Simulation summary

fcc Fe [Fm-3m], Al substituting for Fe, 1 in 27; HSE06; density of states within about 0.4 eV of the Fermi energy 0.554 states/eV per atom; spin polarisation in the vicinity of the Fermi level -51.37 %; M_tot per cell 77.73 Bohr magnetons; maximum local spin moment 3.147 Bohr magnetons
CaFeIrP2 [I-4m2]; optPBE-vdW; density of states within about 0.4 eV of the Fermi energy 0.453 states/eV per atom
Hf5 S2 Se6 Te2 [P3m1, trigonal], neutral selenium vacancy defect (site 1 of 6), 45 atoms per supercell; rVV10; density of states within about 0.4 eV of the Fermi energy 0.333 states/eV per atom
Y2ZrPd9 [P4/mmm], neutral H interstitial, 24-atom cell; r2SCAN+SOC; density of states within about 0.4 eV of the Fermi energy 0.220 states/eV per atom
Ba8 Pt4 Sr1 [P-1, triclinic], neutral carbon in an interstitial position, 26 atoms per supercell; r2SCAN+D3(BJ)+SOC; density of states within about 0.4 eV of the Fermi energy 0.638 states/eV per atom
Fe3 Si1 [Fm-3m, cubic], substitutional indium impurity at the silicon site, 12.5% In substitution; mBEEF; density of states within about 0.4 eV of the Fermi energy 0.784 states/eV per atom; spin polarisation in the vicinity of the Fermi level -35.31 %
Ag2V3S6Te [P-62m]; HSE12; density of states within about 0.4 eV of the Fermi energy 0.292 states/eV per atom
Ag3 Ca5 [Fmmm, orthorhombic], neutral calcium on the silver site (9-fold site), 32 atoms per supercell; r2SCAN-L; density of states within about 0.4 eV of the Fermi energy 0.762 states/eV per atom